{"compound": "SiAs3", "space_group": "R-3m", "system": "(0001) surface", "method": "r²SCAN", "ionization energy [eV]": 5.35}
{"compound": "SnSc₂Ba₂S₆(10-1) surface", "space_group": "P-1", "method": "r²SCAN", "ionization energy [eV]": 4.52}
{"compound": "cubic cadmium peroxide(100) surface", "method": "GGA-PBEsol", "ionization energy [eV]": 4.72}
{"compound": "Ag2CuTaS4", "space_group": "P-42m", "system": "(100) surface", "method": "r²SCAN", "ionization energy [eV]": 4.54}
{"compound": "CuSrSF(102) surface", "space_group": "P4/nmm", "method": "r²SCAN", "ionization energy [eV]": 3.32}
{"compound": "CaFeSbO5", "space_group": "C2/c", "system": "(110) surface", "method": "r²SCAN+U", "ionization energy [eV]": 6.22}
{"compound": "Ca2LaGeN", "space_group": "P4/mbm", "system": "(100) surface", "method": "r²SCAN", "ionization energy [eV]": 2.02}
{"compound": "AlSb(BO3)2", "space_group": "R-3", "system": "(10-14) surface", "method": "r²SCAN+rVV10", "ionization energy [eV]": 6.51}
{"compound": "MgSn4Te5", "space_group": "I4/m", "system": "(001) surface", "method": "r²SCAN+rVV10", "ionization energy [eV]": 4.42}
{"compound": "alphaII-oxovanadium(V) phosphate(001) surface", "method": "r²SCAN+rVV10", "ionization energy [eV]": 8.87}
{"compound": "Ga₃In₃As₂P₄(106) surface", "space_group": "I-42d", "method": "r²SCAN", "ionization energy [eV]": 5.35}
{"compound": "copper indium ditelluride (CuInTe₂)", "space_group": "I-42d", "system": "(110)-oriented surface", "method": "r²SCAN+rVV10", "ionization energy [eV]": 4.83}
{"compound": "thortveitite-type scandium digermanate(110) surface", "space_group": "C2/m", "method": "r²SCAN+rVV10", "ionization energy [eV]": 7.71}
{"compound": "Mg₄ThAs₄(10-17) surface", "space_group": "R-3m", "method": "r²SCAN+rVV10", "ionization energy [eV]": 4.31}
{"compound": "magnesium telluride (MgTe)", "space_group": "P6₃/mmc", "system": "(11-28)-oriented surface", "method": "r²SCAN+rVV10", "ionization energy [eV]": 5.21}
{"compound": "ZnPrCsSeS₂(010) surface", "space_group": "Cmcm", "method": "r²SCAN+rVV10", "remark": "4f levels left out", "ionization energy [eV]": 3.26}
{"compound": "layered perovskite lanthanum dititanate(001) surface", "space_group": "P2₁", "method": "r²SCAN", "ionization energy [eV]": 6.73}
{"compound": "BiTeI", "space_group": "F-43m", "system": "(100) surface", "method": "r²SCAN+rVV10", "ionization energy [eV]": 5.53}
{"compound": "LuBiO3", "space_group": "R-3", "system": "(0001) surface", "method": "r²SCAN", "ionization energy [eV]": 4.05}
{"compound": "AgBaSb(10-12) surface", "space_group": "P6₃/mmc", "method": "r²SCAN", "ionization energy [eV]": 3.35}
{"compound": "SnTh₅O₁₂(120) surface", "space_group": "Pca2₁", "method": "r²SCAN", "ionization energy [eV]": 6.12}
{"compound": "SiPF₇(11-20) surface", "space_group": "R3m", "method": "r²SCAN+rVV10", "ionization energy [eV]": 8.16}
{"compound": "PrSb₃S₆(001) surface", "space_group": "P2₁/m", "method": "r²SCAN+rVV10", "remark": "4f levels left out", "ionization energy [eV]": 6.13}
{"compound": "VMg₄O₅(001) surface", "space_group": "I4/m", "method": "r²SCAN+U", "ionization energy [eV]": 2.42}
{"compound": "ordered Hg₀.₂₅Zn₀.₇₅O(010) surface", "space_group": "Pmn2₁", "method": "r²SCAN", "ionization energy [eV]": 5.90}
{"compound": "RbKNi4Co2O12", "space_group": "C2/m", "system": "(001) surface, no spin", "method": "r²SCAN+U", "ionization energy [eV]": 3.23}
{"compound": "BiLiS₂(001) surface", "space_group": "Pnma", "method": "r²SCAN", "ionization energy [eV]": 5.74}
{"compound": "Ir₂Ba₃O₉(01-12) surface", "space_group": "R-3c", "method": "r²SCAN", "ionization energy [eV]": 5.25}
{"compound": "Be3SiAs2Se2", "space_group": "P-4m2", "system": "(114) surface", "method": "r²SCAN", "ionization energy [eV]": 5.72}
{"compound": "GaTl₂Ge₂Si₂BO₁₂(001) surface", "space_group": "C2/c", "method": "r²SCAN", "ionization energy [eV]": 6.24}
{"compound": "Sc₂Y₂Te₃Se₂S₂(10-1) surface", "space_group": "P2/m", "method": "r²SCAN", "ionization energy [eV]": 5.01}
{"compound": "TaCu₂AgSe₄(001) surface", "space_group": "P-42m", "method": "r²SCAN", "ionization energy [eV]": 4.46}